Calculated properties

r²SCAN predicts that FeCuAl (P4/nmm) has an elongation ratio of the Wulff shape of 1.02, a flatness of the minimum-surface-energy crystal shape of 1, a Wulff area ratio A$_{hkl}$/A$_{total}$ for the dominant form of 33 %, a weighted surface energy of the Wulff shape of 1.813 J/m², a formation energy E$_f$ of 5 nm NPs of -0.026 eV atom⁻¹ and a sphericity of the Wulff shape of 0.94.